Calculated properties

r2SCAN+rVV10 gives Pt(111) on MgAl2O4(001) (spinel structure) a separation between the metal and substrate slabs of 2.40 Å.

r2SCAN+rVV10 gives cubic Cu (111) on a trigonal BaMg2P2 (0001) substrate a shortest distance across the interface of 2.44 Å and an interface dipole potential step ΔV of 1.95 eV.

r2SCAN+rVV10 with HSE06 band edges predicts that a film of tetragonal GeO2 (110) on SiC (110) [F-43m] has a valence band offset (film relative to the substrate) of -1.95 eV and a conduction band offset (film relative to the substrate) of -0.42 eV.

r2SCAN+rVV10 predicts that cubic ZrO2 (110) on a cubic Mo (110) substrate (remark: this method missed its lab check) has an out-of-plane optical permittivity ε∞,⊥ of the film of 5.33.

r2SCAN+rVV10 with HSE06 band edges predicts that a film of tetragonal KAgO (110) on trigonal PtS2 (0001) has a valence band offset (film relative to the substrate) of 0.16 eV and a conduction band offset (film relative to the substrate) of 1.92 eV.

r2SCAN+rVV10 with HSE06 band edges gives the PtSeTe/WTeS vdW heterojunction a conduction band offset (top layer relative to the bottom layer) of 0.558 eV.

r²SCAN predicts that a ScZn12/4H-SiC (0001) Schottky junction has an interface energy E_int of 1.64 J/m².

r2SCAN+rVV10 with HSE06 band edges predicts that a film of tetragonal CuGaSe2 (110) on cubic CeO2 (110) has a valence band offset (film relative to the substrate) of 2.22 eV and a conduction band offset (film relative to the substrate) of 0.10 eV.